Computed values

crystal & space group & functional & remark & mixing energy relative to Ni$_3$Al and Pt$_3$Al in the Pm$\bar{3}$m structure [meV per atom] \\
\hline
Ni$_3$Pt$_3$Al$_2$ & Fmmm & PET-OMat-S (machine-learned potential) & doubtful: the cell and its end members may not have kept one structure & -47.97 \\